Calculated properties

| formula | system | functional | remark | result |
|---|---|---|---|---|
| amorphous multicomponent oxide with In, Ga and Zn cations in a mole ratio of 2:1:2 | Zn atom (bonded to 4 O; 2.61 Å from the defect) at an O vacancy holding one H (charge +1; as H on metal; the missing O was bonded to 2 In and 1 Zn; nearest metals In at 2.1 Å, Zn at 2.5 Å, Zn at 2.6 Å, In at 2.7 Å and Zn at 3.2 Å) | LAK on r2SCAN geometries | such values missed their lab check; a learned potential made the glass | quadrupole coupling C_Q of ⁶⁷Zn -17.9 MHz |
| W/Ag(111) (single adatom, 1.5% biaxial tensile strain) | - | PBEsol | the same calculation in r2SCAN+rVV10 missed its lab check on metal adatoms | adsorption energy from the free atom (negative if bound) -2.757 eV |
| bare (0001) face of hexagonal-phase La2O3 | etch step CH2F2(g) → CH2F (on 1 La and 1 O) + F (on 3 La), with the surface's La-O formed (CH2F2 breaking its C-F bond), 1.20 nm² cell | r2SCAN+rVV10 | - | change in the cell's outward dipole (with the products adsorbed, from the surface before the step) 0.01 e Å |
| antipolar Pbca phase of ZrO2 with 12.5% Ti substitution on the cation sublattice | clamped to the polar phase's (111) plane at -2% biaxial strain, in its own lowest orientation, one quasi-random Zr28Ti4O64 cell | PBEsol | not checked against measurements | shortest edge of the pseudocubic cell 4.950 Å; middle edge of the pseudocubic cell 5.005 Å; longest edge of the pseudocubic cell 5.183 Å |